When wurtzite BeO with 25% Zn on the cation sublattice (cell and ions relaxed to zero stress, single Be36Zn12O48 SQS cell) is calculated with r²SCAN+rVV10 (remark: not checked against measurements), the lattice parameter a is 2.825 Å and the lattice parameter c is 4.573 Å. We ran ωB97M-V/SMD//B3LYP-D4 on the Si-N cleavage reaction in the SiN_x wet etch by aqueous H3PO4 (model cluster SiF3-NHSiH3) (2 additional explicit water molecules, 1 M etchant, associative mechanism) (remark: this method missed its lab check; in ωB97M-V/SMD it lies below a neighboring minimum, so is no barrier from that side) and found that its ΔG of TS1 for Si-O bond formation at 25 °C with respect to the separate reactants is 28.1 kJ mol⁻¹.